formula & system & theory & remark & O 1s BE shift (initial state only) vs. mean O BE of the defect-free film [eV] & change in the atom's initial-state O 1s binding energy on introducing the defect [eV] \\
\hline
amorphous oxide of In and Zn in the atomic ratio 5:1 & O atom (bonded to 3 In and 1 Zn; 3.02 Å from the defect) at an O vacancy holding one H (charge -1; as H on metal; the missing O was bonded to 3 In; nearest metals In at 1.8 Å, In at 2.1 Å, In at 2.4 Å, In at 3.4 Å and In at 3.6 Å) & r2SCAN & not checked against measurements; a learned potential made the glass; it may ionize in a larger cell; metals trap two of the electrons, and in HSE06 such forms are almost never as stable as charge +1; without the cell's charged background, about 0.2 eV higher per unit of positive charge; with the core hole its sign may differ & 0.08 & 0.07 \\
amorphous Ga-Zn oxide (Ga:Zn = 1:1) & O atom (bonded to 2 Ga and 1 Zn; 3.64 Å from the defect) at an O vacancy (charge 0; the missing O was bonded to 2 Ga and 1 Zn; nearest metals Ga at 1.5 Å, Ga at 1.7 Å, Ga at 3.5 Å, Ga at 3.6 Å and Zn at 3.6 Å) & r2SCAN & not checked against measurements; a learned potential made the glass; includes a lasting rearrangement of the glass; with the core hole its sign may differ & -0.17 & 0.12 \\